DFT results

When HgNiO<sub>2</sub> [R-3m] is calculated with r2SCAN, the shear elastic modulus is 29 GPa and the E is 80 GPa.
We ran r2SCAN+U+rVV10 on 4H-SrMnO<sub>3</sub> and found that its shear elastic modulus is 84 GPa and its E is 212 GPa.